First-principles data

| formula | space group | system | method | remark | result |
|---|---|---|---|---|---|
| N adatom on the mixed Al/Ni-terminated NiAl(110) surface | - | least strongly bound atom of the N adlayer (5.7 nm⁻², 4 per cell), lowest-energy site, other adatoms remaining on the surface | rev-vdW-DF2 | - | maximum host displacement Δr<sub>max</sub> due to all N atoms in the cell 0.71 Å; E<sub>strain</sub> of the host lattice (whole cell, due to all N atoms) 1.84 eV |
| 4H-SiC | P6<sub>3</sub>mc | complex formed by a beryllium-on-silicon substitution and a germanium-on-silicon substitution, 4H polytype, charge -1, spin 1/2, on the hexagonal site of Si and the hexagonal site of Si, about C1 symmetry, nucleus: C with 4 Si at 1.89 to 1.90 Å, 2.96 Å from the atom with the most spin | PBEsol on HSE06 geometries | - | ¹³C Fermi contact term a 8.02 MHz; anisotropic ¹³C HFC A<sub>aniso</sub> (A∥ = A<sub>iso</sub> + 2A_aniso) 7.86 MHz; spin density integrated over the atom's Voronoi cell 0.070 electrons |
| gas-phase DEA to HfCl<sub>3</sub>(hmds) forming HfCl<sub>3</sub> + hmds⁻ | - | hmds: bis(trimethylsilyl)amido | r2SCAN-D4//ωB97X-D3(BJ) | not checked against measurements | thermochemical onset at 0 K 2.34 eV |
| one Zr atom on free-standing monolayer h-BN with a Stone-Wales defect | - | at the transition state for passing through | r2SCAN+rVV10 | the atom heals the defect | energy penalty for distorting the sheet 2.37 eV |
| indium zinc oxide (amorphous, 1 In per 3 Zn) | - | O atom (bonded to 4 Zn; 3.05 Å from the defect) at an O vacancy (charge 0; the missing O was bonded to 1 In and 3 Zn; nearest metals Zn at 1.5 Å, Zn at 1.5 Å, In at 2.1 Å, Zn at 2.5 Å and Zn at 3.0 Å) | LAK on r2SCAN geometries | such values missed their lab check; a learned potential made the glass; it may ionize in a larger cell | electric quadrupole coupling constant C_Q of the O-17 nucleus -2.18 MHz |
| N-vacancy defect near the interface between Al<sub>2</sub>SiO<sub>5</sub> and GaN(0001) | - | 3.5 Å into the GaN from interface 2 (N-face (000-1) GaN against Al<sub>2</sub>SiO<sub>5</sub>), site bonded to 4 Ga | r²SCAN | one site in one model; a metastable level in HSE06; not converged with the cell's size; an unsure charge correction; the same calculation in HSE06 missed its lab check | (+3/+2) charge transition level above the VBM of GaN 0.99 eV; (+2/+1) charge transition level above the VBM of GaN 0.51 eV |
| β-Ga<sub>2</sub>O<sub>3</sub> | - | silver-on-gallium substitution, charge 0, spin 1, on the Ga site with 6 O at a mean 2.00 Å, about Cs symmetry, nucleus: O with 3 Ga at 1.86 to 2.05 Å and 1 Ag at 2.18 Å, 2.18 Å from the atom with the most spin, mean of 2 alike | HSE | - | ¹⁷O principal hyperfine coupling constant (smallest in magnitude) -15.3 MHz; intermediate-magnitude principal value of the ¹⁷O hyperfine tensor -15.3 MHz; oxygen-17 hyperfine interaction tensor eigenvalue farthest from zero -54.9 MHz; core contribution to the ¹⁷O Fermi contact term 10.8 MHz |
| monoclinic HfO2 | P21/c | Ti on Hf's site next to a vacancy of O, in its lowest form at each charge | DD-r2SCAN | not checked against measurements | relaxation volume at charge +1, Fermi level at the top of the valence band -3.5 Å3; relaxation volume of the defect with charge +1, electron chemical potential at the CBM -2.3 Å3 |
| C_Si–H complex near the Si(001)/HfO<sub>2</sub> interface | - | 3.2 Å beneath the top (001) surface of Si in contact with HfO<sub>2</sub>, interface 1 | TASK | one site in one model; one charge is only metastable; the passivant doesn't stay bonded at the defect; its depth differs with its charge; the same calculation in HSE06 missed its lab check | E(+1/0) − E<sub>V</sub>, with E<sub>V</sub> of Si 1.38 eV |
| Mo(321) precovered with 13.2 O per nm², with adsorbed Mo(N(CH<sub>3</sub>)<sub>2</sub>)3 | - | surface cell area 1.67 nm² | rev-vdW-DF2 | the layer has a lower arrangement that the search missed | shortest Mo_ads–Mo_surf distance 2.64 Å; nearest-neighbour N_ads–Mo_surf distance 2.21 Å; r<sub>max</sub>(Mo–N), adsorbate-internal bonds 2.20 Å; r<sub>max</sub>(C–N), adsorbate-internal bonds 1.49 Å |
| lanthanum in place of an nickel atom in amorphous Ni<sub>55</sub>W<sub>45</sub> | - | unweighted average over sites | r²SCAN | a learned potential made the glass | Bader charge of La 0.86 e; Bader atomic volume of La 17.1 Å3; m_La 0 μ_B; d<sub>NN</sub> of La 2.40 Å |
| gas-phase dissociation Hf(SiCl3)(NMe2)3 → Hf(SiCl3)(NMe2)2 + NMe2 | - | - | ωB97M-V//ωB97X-D3(BJ) | not checked against measurements | D_0 4.54 eV |
| symmetric [1-210]-tilt grain boundary on (30-31) in hcp Ru | - | uniaxial strain normal to the GB at 0 K (transverse lattice clamped), 60-site supercell, 2.7 Å minimum lateral extent, 12 Å between boundaries, 450 eV cutoff, strain measured from the clean bicrystal | r²SCAN | a lower structure of the boundary may exist; the cell's two boundaries interact | d(Ru–Ru) of the most-stretched pair at the stress maximum 4.88 Å; largest pore radius at the highest stress, measured to nuclear positions 2.7 Å; largest shear offset between neighbouring atoms at the highest stress 0.8 Å |
| ordered Mg<sub>0.5</sub>Zn<sub>0.5</sub>O | Pmc2<sub>1</sub> | manganese-on-zinc substitution, ordered alloy, chemical potentials referenced to the elemental phases | rev-vdW-DF2 with HSE06 band edges | not checked against measurements | formation energy ΔE<sub>f</sub> with the Fermi level at the center of the bandgap 0.03 eV; equilibrium charge state for a mid-gap Fermi level 1 e |
| interfacial Co in the Mo(110)/N-TiN(111) coincidence interface (N-terminated TiN) | - | substitutional on Mo (2.9 Å from the interface plane, one solute per 0.98 nm²), 14:13 commensurate cells, misorientation 0.8°, TiN strains 0.2% and -2.7% | r²SCAN | not checked against measurements; an idealized interface, with no sites tried inside the TiN | energy of the segregated solute minus that of the solute on a substitutional site in bulk Mo -0.26 eV |
| hexagonal La2O3 | P-3m1 | N on O's site, net spin 2 μB at charge +3 and 1 μB at charge +2 | HISS | one charge is never the lowest (negative U) | ΔQ (+3/+2) 4.37 amu^½ Å; maximum atomic displacement between charge states +3 and +2 0.37 Å |
| reaction CH<sub>2</sub>CHCHCH* + O* → CH<sub>2</sub>CHCCH* + OH* on the Ir(100) surface | - | - | harmonic transition-state theory on rev-vdW-DF2 | this method missed its lab check on barriers | log₁₀(k<sub>1</sub>/s⁻¹), forward step, per site with θ = 1 for each adsorbed reactant, T = 200 °C 0.7; log₁₀(k<sub>1</sub>/s⁻¹), forward step, per site with θ = 1 for each adsorbed reactant, T = 300 °C 2.9; log₁₀(k<sub>1</sub>/s⁻¹), forward step, per site with θ = 1 for each adsorbed reactant, T = 400 °C 4.4; log10(k<sub>rev</sub>/s⁻¹) at 300 °C, per site at unit coverages -0.6 |
| alpha-GaN | - | complex formed by an iron-on-gallium substitution and a nitrogen vacancy, total spin moment of 4 μB in the 0 charge state and 3 μB in the -1 charge state | DD-r2SCAN | such values missed their lab check | lattice relaxation energy in charge state 0, starting from the relaxed structure of charge state -1 0.87 eV; Huang–Rhys factor in charge state 0, starting from the geometry of charge state -1 37; effective phonon frequency ħΩ for charge state 0 in the 0/-1 configuration coordinate diagram 20 meV; lattice relaxation energy in charge state -1, starting from the relaxed structure of charge state 0 0.93 eV; Huang–Rhys factor in charge state -1, starting from the geometry of charge state 0 30; effective phonon frequency ħΩ for charge state -1 in the 0/-1 configuration coordinate diagram 27 meV |
| Ni(CH<sub>2</sub>CHCH<sub>2</sub>)<sub>2</sub>* → Ni(CH<sub>2</sub>CHCH<sub>2</sub>)(CH<sub>2</sub>CHCH)* + H* on Cl-precovered, Si-terminated NiSi<sub>2</sub>(111) (7.8 Cl/nm²) | - | surface cell area 1.15 nm² | optB88-vdW//rev-vdW-DF2 | the same calculation in rev-vdW-DF2 missed its lab check on clean surfaces' barriers; the surface itself rearranges; the layer rearranges into a higher form than its reference, and a lower one may exist | saddle-point energy with respect to the gaseous reactant 1.43 eV |
| wurtzite ZnO | P6<sub>3</sub>mc | complex formed by a silver-on-zinc substitution and an indium-on-zinc substitution, most stable configuration of each charge state | HSE | not checked against measurements | lowest principal elastic dipole moment at charge +1 and E<sub>F</sub> = E<sub>v</sub> (positive sign: defect expands the lattice) 9.8 eV; intermediate principal double-force moment of the defect (elastic dipole, positive = expansive), charge +1, Fermi level at the top of the valence band 13.0 eV; largest principal value of the elastic dipole tensor in charge state +1 with the Fermi level at the VBM (positive for lattice expansion) 17.5 eV |
| a-HfO<sub>2</sub>/1L-WS<sub>2</sub> heterostructure | - | S atom (bonded to 3 W at 2.36 to 2.38 Å; 3.2 Å from the defect's centre; 1.4 Å into the monolayer WS2 from the other interface) at an S vacancy (charge -1; spin moment 1 μB; 1.5 Å into the monolayer WS2 from the interface) in a stack | HSE06 ΔSCF on HSE06+D3(BJ) geometries | atoms' shifts narrowly missed their lab check; one small model of the interface; the mean of any spin-split line | S 2p core-level shift from the average line within undefected single-layer WS<sub>2</sub> -0.65 eV |
| β-Si<sub>3</sub>N<sub>4</sub>(0001) with NH<sub>2</sub> and NH coverages of 6.0 and 6.0 nm⁻² | - | band of the symmetric C-H stretch of CH3 bonded to O (2 modes per cell) at the reacting site after the step N-H* + Si(nPr)(OMe)3 → N-Si(nPr)(OMe)2* + MeOH, cell area 1.5 nm² | GGA-PBEsol | not checked against measurements; the product may have lower forms; rough, from few k-points | infrared intensity per cell, sum of the two in-plane polarizations 110 km/mol |
| α-cristobalite SiO2(101) with 4.9 single silanols per nm² | - | band of the O-H stretch of OH bonded to Si (one mode per cell) at the reacting site before the step O-SiMe3* + InMe3 → O-InMe2* + SiMe4 (earlier: SiMe3(NMe2) binds at O-H and loses NMe2 as HNMe2), 1.6 nm² cell | GGA-PBEsol | not checked against measurements; rough, from few k-points | infrared intensity per cell, sum of the two in-plane polarizations 250 km/mol |
| fluorinated anatase TiO2(101), with 5.2 terminal F and 5.2 bridging F per nm² | - | O atom (bonded to H and C, and to Ti of the surface; donating an H bond to F) of intact adsorbed iPrOH, coverage 0.86 per nm² | r2SCAN+rVV10 | - | length of the O–H bond 0.97 Å; length of the O–C bond 1.48 Å; O(adsorbate)-Ti(surface) bond distance 2.15 Å; length of the hydrogen bond donated to fluorine, measured between H and the acceptor 1.84 Å; height h above the top non-H atom of the adsorbate-free slab 0.1 Å |